ScIr$_2$ on top of AlN(000$\bar{1}$) was studied in r²SCAN with HSE06 band edges (remark: this method failed its lab check), where its electron barrier equals 2.04 eV and its hole barrier equals 3.57 eV.

amorphous Ta$_{0.6}$Ge$_{0.4}$O$_{2.3}$ on a GaN substrate was studied in r²SCAN with hybrid band edges (remark: a learned potential made the glass; this method failed a lab check: barrier for electrons), where its electron barrier equals 1.535 eV.

NiB on top of β-Ga$_2$O$_3$(100) was studied in r²SCAN with HSE06 band edges (remark: this method failed its lab check), where its electron barrier equals 0.29 eV and its hole barrier equals 3.90 eV.

Within DFT-r2SCAN, Si(111)/Y$_3$Si$_5$(0001) heterointerface with Ge atoms occupying Si sites (at a coverage of 1.3 × 10¹⁴ atoms cm⁻²) (remark: an idealized interface; this method failed its lab check) is found to have an electron barrier of 0.09 eV and a hole barrier of 0.69 eV.

NbTe$_2$ on top of Si(100) was studied in r²SCAN with HSE06 band edges (remark: this method failed its lab check), where its electron barrier equals 0.43 eV and its hole barrier equals 0.69 eV.

cubic GaN(111)A with a hexagonal Hf(0001) overlayer was studied in r²SCAN+rVV10 with HSE06 band edges (remark: this method failed a lab check: a barrier's change between two metals on one substrate), where its electron barrier equals 1.10 eV and its hole barrier equals 1.91 eV.

Within r²SCAN+rVV10 with HSE06 band edges, rhombohedral MgCN$_2$(01$\bar{1}$2) with a monoclinic CuAl(10$\bar{1}$) overlayer (remark: this method failed a lab check: a barrier's change between two metals on one substrate) is found to have an electron barrier of 1.54 eV and a hole barrier of 3.48 eV.

Within r²SCAN with HSE06 band edges, Li on top of O-terminated diamond(111) (remark: this method failed its lab check) is found to have an electron barrier of 4.32 eV and a hole barrier of 0.97 eV.

Within r²SCAN+rVV10 with HSE06 band edges, CuPd(110) on Y2O3(110) (bixbyite structure) is found to have an electron barrier of 2.83 eV.

V on Cd2SeTe(001) was studied in r²SCAN with HSE06 band edges (remark: this method failed a lab check: a barrier's change between two contacts on one III–V crystal; this method failed a lab check: a barrier's change between two nitrides or other such compounds on Si or Ge), where its electron barrier equals 0.04 eV and its hole barrier equals 1.06 eV.

Within r²SCAN with HSE06 band edges, NbCrN on top of CdZnTe$_2$(001) (remark: this method failed its lab check) is found to have an electron barrier of 0.35 eV and a hole barrier of 1.12 eV.

Within r²SCAN with HSE06 band edges, SrSi on top of Si(110), with segregated Te (remark: this method failed its lab check) is found to have an electron barrier of 0.52 eV and a hole barrier of 0.60 eV.